Within r2SCAN+rVV10, Si(nPr)(OMe)3 adsorbed on TiN(111), with a full layer of NH in the places of the next N (molecularly adsorbed at 0.68 per nm²) (remark: an idealized termination) is found to have a net Bader charge on the adsorbate of -0.02 e and a work function change on adsorption of -0.27 eV. Substitutional selenium on the oxygen site in alpha-quartz silica [P3₂21] (total magnetic moment 2 μB for q = +2 and 1 μB for q = +1, metastable configuration at q = +2) was studied in HISS (remark: this method missed its lab check), where its transition level above valence band (+2/+1) equals 1.67 eV and its transition level below conduction band (+2/+1) equals 7.30 eV. Interstitial Ir in diamond cubic Si [Fd-3m] (charge 0, spin 1/2, about Cs symmetry) was studied in PBEsol on HSE06 geometries, where its net spin on all the Ir atoms equals 0.09 electrons and its net spin on all the Si atoms equals 0.91 electrons. The band of the Hf-O stretch of OH bonded to Hf (one mode per cell) at the reacting site before the step O-H* + MoO2Cl2 → O-MoO2Cl* + HCl on hydroxylated m-HfO₂(-111) (2.3 terminal OH and 2.3 μ-OH per nm²) (1.3 nm² surface cell) was studied in rev-vdW-DF2 (remark: not checked against measurements; less sure, as it couples to atoms that were held), where its infrared intensity (per cell, field normal to the surface) equals 25 km/mol. CCCH₂O* dissociation to CH₂CC* + O* at the (111) surface of copper was studied in harmonic transition-state theory on rev-vdW-DF2 (remark: this method missed its lab check on barriers), where its log10 of the forward rate constant in s⁻¹ (200 °C) equals 5.4, its log10 of the forward rate constant in s⁻¹ (300 °C) equals 6.8, its log10 of the forward rate constant in s⁻¹ (400 °C) equals 7.8 and its log10 of the backward rate constant in s⁻¹ (300 °C, per site at unit coverages) equals 8.2. *SiF₃ → *SiF₂ + *F on t-WSi₂(112) (tetragonal phase, Si-terminated) was studied in harmonic transition-state theory on optB88-vdW//rev-vdW-DF2 (remark: the same calculation in rev-vdW-DF2 missed its lab check on barriers; the saddle has no imaginary mode on a rigid slab), where its log10 of the forward rate constant in s⁻¹ (200 °C) equals 7.2, its log10 of the forward rate constant in s⁻¹ (300 °C) equals 8.0, its log10 of the forward rate constant in s⁻¹ (400 °C) equals 8.6 and its log10 of the backward rate constant in s⁻¹ (300 °C, per site at unit coverages) equals 8.2. A Mo atom (in C6H6Mo; bonded to 6 C, and to O and 3 Mo of the surface) of reacted Mo(C6H6)2 (split into C6H6Mo (on Mo and O) and C6H6 (with no bond to the surface)) on O-covered Mo(110) (0.50 ML, threefold sites, 2×1) (surface coverage 0.89 nm⁻²) was studied in RPBE ΔSCF on r2SCAN+rVV10 geometries (remark: not checked against measurements; other products may be lower; less sure for a transition metal in a compound), where its core-level Mo 3d5/2 binding-energy shift (relative to Mo bonded to 12 C in gaseous Mo(C6H6)2, after adding the adsorbate-free surface's work function) equals 0.02 eV. Within optB88-vdW//rev-vdW-DF2, *CH₂N → *CH₂ + *N on RuAl(100) (Al-terminated) (remark: not checked against measurements) is found to have a reaction energy (each species adsorbed separately) of 0.10 eV. tantalum- and nitrogen-doped tetragonal HfO₂ (space group P42/nmc) with Ta on 3.12% of the cation sites and N on 1.56% of the anion sites (unstressed, disorder represented by a single Hf₃₁TaO₆₃N quasirandom cell) was studied in PBEsol (remark: the same calculation in r2SCAN+rVV10 missed its lab check; the tetragonal cell is distorted, and is tetragonal only on average; the cell is held, and may deform if free; functionals disagree widely), where its mean static permittivity (at fixed strain) equals 29.3, its lowest principal static permittivity (at fixed strain) equals 18.7, its middle principal static permittivity (at fixed strain) equals 27.7 and its highest principal static permittivity (at fixed strain) equals 41.4. Within HSE06 ΔSCF on r2SCAN+rVV10 geometries, a surface Si atom (bonded to 3 N, and to N of the adsorbate; 1.4 Å below the adsorbate-free surface's top heavy atom) beside intact adsorbed Sn(NMe2)4 on amorphous Si₃N₄ bearing 4.3 NH₂ groups and 4.3 NH groups per square nanometer (surface coverage 0.86 nm⁻²) (remark: its lab check passed, but had no case like this; one small patch, and a learned potential made the glass; the surface is metastable, as it has a lower form; partly dissociated, with a bond stretched by over 18%; a bond of the surface opens) is found to have a core-level Si 2p3/2 binding energy (from the vacuum level of the adsorbate-free surface, calibrated to one measured line) of 106.20 eV and a core-level Si 2p3/2 binding-energy shift (relative to the substrate's own line) of 0.93 eV. Ca [Im-3m] (r2SCAN structure) was studied in HSE06 + Boltzmann transport with a constant mean free path (remark: the same calculation in r2SCAN missed its lab check; the lattice has imaginary phonons at 295 K in one or more functionals), where its apparent carrier density from the size of the mean Hall coefficient at 295 K equals 4.60 ×10²² cm⁻³ and its Hall mobility at 295 K per nm of mean free path equals 1.30 cm²/(V s). the 180° domain wall on (11-20) in wurtzite AlN (the armchair inversion boundary, at +5% biaxial strain across the polar axis) was studied in HSE06 on r2SCAN+rVV10 geometries (remark: not checked against measurements), where its wall energy equals 219.4 mJ/m² and its barrier for the whole wall to move one step equals 168.6 mJ/m². Within LC-ωPBE-D3(BJ)/SMD//B3LYP-D4 with no outer waters, the aqueous conversion of [Fe(CN)4(H2O)2]²⁻ (octahedral, singlet, ligand bound by 4 C) to [Fe(CN)4]²⁻ (tetrahedral, quintet, ligand bound by 4 C) (balanced by liquid water; ligand, in any protonation state: cyanide) (remark: not checked against measurements; a species may have a lower form) is found to have a standard Gibbs energy change at 25 °C of -6.7 kJ/mol. the gas-phase reaction Zr(NMe2)3(O2CH) → Zr(NMe2)3 + O2CH was studied in PBE0-D3(BJ) (remark: not checked against measurements; the functionals disagree widely), where its bond dissociation enthalpy at 298 K equals 519.8 kJ/mol and its reaction entropy at 298 K and 1 bar equals 174 J/(mol K). Within CCSD(T)//PBE0-D3(BJ), the gas-phase reaction Si2H6 + NH3 → SiH3(NH2) + SiH4 (remark: not checked against measurements) is found to have a reaction enthalpy at 298 K of -45.3 kJ/mol. Within CCSD(T)//ωB97X-D3(BJ), the reaction MoOCl(OH)(g) + e⁻ → MoO(OH)⁺(g) + Cl(g) + 2e⁻ (remark: not checked against measurements; some of this molecule's thresholds have a large triples correction) is found to have a thermochemical threshold energy at 0 K of 12.27 eV. an Li atom inserted into amorphous Al₂O₃ (E_F = E_CBM − E_g/2) was studied in DD-PBE0 on r2SCAN geometries (remark: not checked against measurements; a learned potential made the glass), where its most stable charge state equals 1 e. Within LAK ΔSCF on r2SCAN geometries, an O atom (neighbours Ga at 1.88 Å (which has 4 O), Ga at 1.95 Å (4 O), Ga at 2.02 Å (4 O); 1.68 Å from the defect) at an O vacancy (charge +2; the missing O was bonded to 1 In and 2 Ga; nearest metals Ga at 1.9 Å, Ga at 2.0 Å, In at 2.4 Å, Ga at 3.3 Å and Ga at 3.5 Å) in low-density amorphous InGaZnO₄ (4.75 g/cm³) (remark: not checked against measurements; a learned potential made the glass; without the cell's charged background, about 0.2 eV higher per unit of positive charge) is found to have a core-level O 1s binding-energy shift (relative to its element's mean in the defect-free film) of 1.13 eV. Bi_Ag at the (111) intrinsic stacking fault in Ag (silver) [Fm-3m] was studied in r2SCAN (VASP) (remark: not checked against measurements), where its segregation energy (on the site nearest the fault plane, negative if bound) equals -0.052 eV. A Zn atom (neighbours O at 1.93, 1.93 and 2.03 Å; H at 1.66 Å; nearest metal Zn at 2.92 Å; 1.66 Å from the defect) at an O vacancy holding two H (charge 0; as two H on metals; the missing O was bonded to 4 Zn; nearest metals Zn at 1.9 Å, Zn at 2.0 Å, Zn at 2.1 Å, Zn at 2.1 Å and Zn at 3.7 Å) in amorphous multicomponent oxide with In, Ga and Zn cations in a mole ratio of 1:1:4 was studied in r2SCAN (remark: such values missed their lab check; a learned potential made the glass; includes a lasting rearrangement of the glass; the sign means little, as η is near 1), where its quadrupole coupling C_Q of ⁶⁷Zn equals 9.5 MHz and its field-gradient asymmetry η equals 0.98. The positive Frank partial dislocation in GaAs (gallium arsenide) [F-43m] (Burgers vector 1/3⟨111⟩, line along ⟨110⟩, fault plane (111), core structure: 5/7 ring, with every atom fourfold, dipole array with cores 20 Å apart) was studied in HSE06 on r2SCAN geometries (remark: not checked against measurements; the cell has little or no gap, so it may not be converged), where its line energy (core, elastic and stacking fault parts, mean of the As and Ga cores) equals 1.077 eV/Å. the reaction AlCpCl* → Al(Cp)* + Cl* on Al-terminated Al3Ti(110) was studied in r2SCAN+rVV10//rev-vdW-DF2 (remark: the same calculation in rev-vdW-DF2 missed its lab check), where its activation barrier from the adsorbed reactant equals 0.26 eV. Within r2SCAN, an O atom (bonded to 2 Ga and 1 Zn; 2.58 Å from the defect) at an O vacancy holding one H (charge -1; as H on metal; the missing O was bonded to 2 In, 1 Ga and 1 Zn; nearest metals Ga at 1.8 Å, In at 1.9 Å, Zn at 2.6 Å, In at 3.0 Å and Ga at 3.6 Å) in amorphous multicomponent oxide with In, Ga and Zn cations in a mole ratio of 1:3:2 (remark: not checked against measurements; a learned potential made the glass; it may ionize in a larger cell; metals trap two of the electrons, and in HSE06 such forms are almost never as stable as charge +1; without the cell's charged background, about 0.2 eV higher per unit of positive charge; with the core hole its sign may differ) is found to have an initial-state O 1s binding-energy shift (relative to its element's mean in the defect-free film) of -0.14 eV and an initial-state O 1s binding-energy shift (relative to the same atom without the defect) of 0.25 eV. an anatase TiO₂ supercell of 8 formula units with 1 Ti replaced by Lu and 1 H added interstitially (lowest in energy of the arrangements tried, cell shape and volume relaxed) was studied in LDA (remark: the same calculation in r2SCAN+rVV10 missed its lab check; these methods wrongly put other TiO2 phases below rutile), where its energy relative to the rutile phase equals -8.7 meV per formula unit.